Computed values

| Compound | Symmetry | Case | Theory | Nearest-neighbor N-Mg distance (charge state 0) [Å] | N off-site displacement, q = 0 [Å] | Nearest-neighbor N-Mg distance (charge state -1) [Å] | N off-site displacement, q = -1 [Å] |
|---|---|---|---|---|---|---|---|
| CdMg$_3$Te$_4$ | P$\bar{4}$3m | N$_\text{Te}$ center, atomically ordered alloy | hybrid DFT (HSE06) | 2.05 | 0.66 | 2.04 | 0.08 |